Simulation summary

AlPtCoTi [Pmma, no. 51], +0.75% uniaxial strain along [010] by EAM (force field) => atomic volume 14.7 Å³/atom